Calculated properties

terbium arsenide (space group Fm-3m) by r2SCAN (remark: 4f moments left out) -> magnetic moment 0.0 μB/atom
Sn3HfRa8O16 (space group I4/mmm), treated as non-magnetic by r2SCAN -> theoretical electronic band gap 3.1 eV
TaLi5O5 (space group C2/m) by r2SCAN -> magnetic moment 0.0 μB/atom
Li4O2F3 (space group R-3m) by r2SCAN -> crystallographic density Dx 2.60 g/cm^3, E_compound − E_competing phases 25 meV per atom, atomization energy per atom 4.04 eV atom⁻¹, electronic DOS g(EF) 0.08 per eV per atom
iodine trichloride (space group P-1) by r2SCAN -> optical dielectric constant 4.01
Sn2Rh2Ti2Mg (space group I-42d), gap: G0W0, wavelength: 589, thickness: 30 by r2SCAN with independent particles and G0W0's gap -> polarization anisotropy of the absorption onset 0.07 eV, abs. coeff. (589 nm) 84.71 per μm, theoretical maximum solar cell efficiency for a film 30 nm thick 17.3 %, electronic contribution to the relative permittivity at the independent-particle level 20.98
Bi2HgBaK2 (space group Pmc2_1) by r2SCAN+rVV10 -> magnetic moment 0.0 μB/atom
Al12Sr8O21Te2 (space group Pm) by r2SCAN -> magnetic moment 0.0 μB/atom
ZnNiLa (space group P-62m) by r2SCAN -> bulk resistivity at room temperature 72 μΩ-cm
WTa4Te2 (space group I4/mmm) by r2SCAN+rVV10 -> bandwidth of hyperbolic dispersion 0.04 eV, chroma C* 4, L* value 78, a* (CIE 1976 L*a*b*) 0.00, b* color value (+ yellow, − blue) 4, minimum ħω_p over polarizations 1.39 eV
CuBiTe2 (space group P3m1) by r2SCAN -> heat of formation -0.2 eV atom⁻¹; vs experiment: CuBiTe2 (phase not stated): formation enthalpy = -61.3 kJ/mol (298 K, EMF)
Ta2BSe2 (space group R-3m) by r2SCAN+rVV10, for the best-conducting or the mean polarisation -> energy of the first plasmon for the polarisation of highest conductivity or averaged over polarisations 21.87 eV